Al2 Mn1 Mo3 in P4mm; MACE-MPA-0 (machine-learned potential); lowest q = 0 optical phonon frequency ν$_{opt}$ (minus sign if imaginary): 94.51 cm-1